compound	symmetry	case	functional	remark	result
amorphous Si3N4 with 4.3 NH2 and 4.3 NH per nm²	-	dicarbonyl(cyclopentadienyl)(ethyl)ruthenium adsorbed on a full inhibitor layer of acetylacetone (enol) (bound by Hacac + NH2* → C5H7O2* + NH3; 3.4 per nm²), less one molecule per cell,, 1.16 nm² cell, gas at 10 Pa	transition-state theory on ωB97M-V//r2SCAN+rVV10	not checked against measurements; one patch of a glass that a learned potential made; the slab has a lower form; with estimated vibrations	log10 θ_mol,eq (fractional, non-reactive) at 250 °C -5.9
a-InGaZnO (In:Ga:Zn = 1:1:4)	-	Ga atom (bonded to 4 O; 3.85 Å from the defect) at an O vacancy holding one H (charge +1; as H on metal; the missing O was bonded to 1 In and 3 Zn; nearest metals Zn at 1.7 Å, Zn at 1.9 Å, In at 2.2 Å, Zn at 2.5 Å and Ga at 3.6 Å)	LAK on r2SCAN geometries	such values missed their lab check; a learned potential made the glass	⁷¹Ga quadrupole coupling constant (C_Q) -16.9 MHz
tantalum carbide	Fm-3m	fluorine trapped by the tantalum vacancy	r2SCAN meta-GGA	not checked against measurements	common logarithm of the vacancy content per matrix atom that puts half of the F in F–vacancy complexes at 100 °C -38.9; common logarithm of the vacancy content per matrix atom that puts half of the F in F–vacancy complexes at 400 °C -21.9; common logarithm of the vacancy content per matrix atom that puts half of the F in F–vacancy complexes at 800 °C -14.0
OH on Rh(211) with 7.5 preadsorbed O atoms per nm²	-	1.07 nm² cell	r2SCAN+rVV10//rev-vdW-DF2	the same calculation in rev-vdW-DF2 missed its lab check on clean surfaces; the slab's lower magnetic state isn't used	formation energy with H2O(g) and H2(g) as reference states -0.20 eV; change in adsorption energy relative to the clean surface (positive = weaker binding) 0.50 eV
SiF3–OSi(OH)3 + H2O (aqueous Si–O cleavage assisted by H2SO4, SiO2 cluster model)	-	3 further explicit waters, etchant at 1 mol/L, its parts already together, associative path	B3LYP-D4/C-PCM	this method missed its lab check	Gibbs free energy increase at 25 °C between the two points that define the ωB97M-V barrier 41.3 kJ mol⁻¹
wurtzite GaN	P63mc	As on N's site next to interstitial H, charge -1, atom: N with 4 Ga at 1.91 to 1.99 Å, 2.4 Å from the defect	PBEsol ΔSCF on r2SCAN geometries	such values missed their lab check	N 1s binding energy shift with respect to the pristine bulk -0.91 eV
the transition state of the gas-phase reaction SiCl3(CH2CH2CH3) + Si(OSiH3)3 → SiCl2(CH2CH2CH3) + SiCl(OSiH3)3	-	doublet path; second reactant: a molecular model of an E′ centre, which is a threefold Si with an unpaired electron; surface modeled: silica	ωB97X-D3(BJ)	-	r(Si–Cl) for the bond being broken 2.52 angstrom; Mayer bond order of the breaking Si–Cl bond 0.45; forming Si–Cl bond length 2.39 angstrom; Mayer's bond order for the nascent silicon-chlorine bond 0.56
amorphous InGaZnO4 of low density (4.75 g/cm³)	-	O atom (bonded to 2 In and 2 Zn; 2.64 Å from the defect) at an O vacancy holding two H (charge 0; as two H on metals; the missing O was bonded to 1 In and 3 Zn; nearest metals Zn at 1.9 Å, In at 2.0 Å, Zn at 2.1 Å, Zn at 2.9 Å and Zn at 3.1 Å)	r2SCAN meta-GGA	such values missed their lab check; a learned potential made the glass; the sign means little, as η is near 1	C_Q (e²qQ/h) of ¹⁷O 2.32 MHz; EFG asymmetry parameter η 0.95
gaseous CH3OO⁻	-	singlet, anion of: methylperoxyl radical	ωB97X-D3(BJ)	-	r(C–H) 1.106 angstrom; r(C–O) 1.380 angstrom; R_O–O 1.458 angstrom
Ruddlesden-Popper Sr4Ti3O10	-	(001) film at +0.5% biaxial strain, space group I4/mmm, the ideal Ruddlesden-Popper cell's axes a ≤ b	r2SCAN+rVV10	not checked against measurements	lattice parameter along the a axis 3.913 angstrom; unit cell parameter b 3.913 angstrom; c 27.985 angstrom; volume per formula unit 214.23 Å^3; average inter-octahedral bond angle at the shared anions 178.9 degrees
the gas-phase reaction AlCl3(NHMe2) → AlCl3 + HNMe2	-	-	a collision-limit estimate on PBE0-D3(BJ)	not checked against measurements	maximum possible log10 k∞ at 200 °C, k∞ in s⁻¹ -1.4; maximum possible log10 k∞ at 300 °C, k∞ in s⁻¹ 2.0; maximum possible log10 k∞ at 400 °C, k∞ in s⁻¹ 4.5
W2B	I4/mcm	r2SCAN structure	LAK + Boltzmann transport with a constant mean free path	not checked against measurements; the lattice has imaginary phonons at 295 K in one or more functionals	three-axis-averaged transverse orbital Δρ/ρ(0) at Bℓ = 100 T nm (ℓ the mean free path) 1.7 %; three-axis-averaged transverse orbital Δρ/ρ(0) at Bℓ = 1000 T nm (ℓ the mean free path) 39 %; longitudinal orbital MR (three-axis average, field × mean free path = 100 T nm) 0.57 %; longitudinal orbital MR (three-axis average, field × mean free path = 1000 T nm) 12 %
the aqueous cleavage of the Ge-Si bond of GeH(SiH3)2-SiH3 (a cluster model of SiGe) by HF	-	3 further explicit waters, etchant at 1 mol/L, direct path with no adduct	ωB97M-V/C-PCM//B3LYP-D4	this method missed its lab check	Gibbs energy change ΔG for forming the prereaction complex from the separated reactants at 25 °C 38.0 kJ mol⁻¹; Gibbs free energy of the transition state (Ge–F formation, Ge–Si cleavage, 4 H transfers) relative to the separated reactants at 25 °C 198.6 kJ mol⁻¹; ΔG_PC relative to isolated reactants (T = 25 °C) 28.7 kJ mol⁻¹
amorphous In2O3	-	O atom (bonded to 3 In; to 4 In without the defect; 2.79 Å from the defect) at an O vacancy (charge +2; the missing O was bonded to 3 In; nearest metals In at 2.2 Å, In at 2.4 Å, In at 2.6 Å, In at 3.2 Å and In at 3.6 Å)	r2SCAN meta-GGA	not checked against measurements; a learned potential made the glass; without the cell's charged background, about 0.2 eV higher per unit of positive charge; with the core hole its sign may differ	initial-state O 1s core-level shift (CLS) from the mean O binding energy in the defect-free film 0.07 eV; initial-state oxygen 1s core-electron binding energy minus that of the same atom without the defect -0.01 eV
Bi adatom on a free-standing h-BN monolayer with a 21.8° 5-7 grain boundary with N-N bonds	-	at the transition state for passing through	r2SCAN+rVV10	-	sheet deformation energy 10.18 eV
gaseous Zr(OiPr)2	-	name: diisopropoxozirconium	ωB97M-V//ωB97X-D3(BJ)	-	Zr 5s character of the added electron's orbital in the geometry-optimised anion 67 %; Zr 4d character of the added electron's orbital in the geometry-optimised anion 25 %; portion of the geometry-optimised anion's extra-electron orbital falling outside the shells occupied in the free atoms 6 %; RMS radius of the excess-electron orbital in the relaxed anion 2.6 angstrom
N_O in amorphous In-Ga-Zn-O (In:Ga:Zn = 3:1:1)	-	at an O site originally bonded to In at 2.10 Å, In at 2.18 Å, In at 2.23 Å, In at 2.40 Å, Fermi level at the conduction band minimum, against ½N2 and ½O2	r2SCAN meta-GGA	a learned potential made the glass; not checked against measurements, and a related check on crystals missed; one site in one model	formation energy at charge +1 5.92 eV; formation energy at charge -1 4.11 eV
silicon	-	defect pair of a substitutional Al impurity and Ni in an interstitial position, charge 0, spin 1/2, about Cs symmetry, nucleus: Ni with 5 Si at 2.31 to 2.38 Å and 1 Al at 2.36 Å, part of the defect and with the most spin	DD-PBE0 on HSE06 geometries	not checked against measurements; rough, as it's sensitive to the k-mesh	⁶¹Ni quadrupole coupling constant -7.44 MHz
C_i at the 52.2° Σ75 (3 -4 0)/(2 -11 10) asymmetric GB in RuAl (CsCl type)	-	site ranked 65 of 125 from the most stable by a learned potential, 0.75 solute atoms per nm²	DFT (PBEsol)	not checked against measurements	segregation energy relative to the most stable site in bulk RuAl (negative if bound) 0.18 eV
theta-alumina	-	O monovacancy, in its lowest form at each charge	HSE06 hybrid DFT	its two charges lie on unlike sites or axes; not checked against measurements	ε(+2/0) − E_VBM at ΔV/V = -1.5% (hydrostatic) 3.278 eV; ε(+2/0) − E_VBM at ΔV/V = +1.5% (hydrostatic) 3.349 eV; (+2/0) charge transition level above the VBM at -2% biaxial strain in the (001) plane 3.348 eV; (+2/0) charge transition level above the VBM at +2% biaxial strain in the (001) plane 3.316 eV; (+2/0) charge transition level above the VBM at -1% strain under uniaxial stress along [100] 3.344 eV; (+2/0) charge transition level above the VBM at +1% strain under uniaxial stress along [100] 3.285 eV
zinc-blende silicon carbide	-	La-on-C substitution	HSE06 hybrid DFT	-	nearest-neighbour La–Si distance, charge state +2 2.53 angstrom; off-center distance of the La dopant, charge state +2 0.84 angstrom; nearest-neighbour La–C distance, charge state +1 2.53 angstrom; off-center distance of the La dopant, charge state +1 0.82 angstrom; nearest-neighbour La–C distance, charge state 0 2.53 angstrom; off-center distance of the La dopant, charge state 0 0.82 angstrom
dissociative electron attachment to gas-phase Pt(PF3) giving Pt⁻ + PF3	-	-	CCSD(T)//ωB97X-D3(BJ)	not checked against measurements; includes a large, rough spin-orbit shift	0 K thermochemical limit for the reaction 0.89 eV
loss of Cl⁻ from WOCl on gas-phase electron attachment to leave neutral WO	-	-	r2SCAN-D4//ωB97X-D3(BJ)	not checked against measurements; a ground state's spin is unsure	0 K thermochemical limit for the reaction 1.40 eV
SiC/Ru(10-15) adsorption system	-	-	rev-vdW-DF2	-	Bader charge on the adsorbate (net) -0.33 e; ΔWF on adsorption, 1.35 nm² per adsorbate 0.07 eV; highest-frequency harmonic mode of the adsorbate 602 1/cm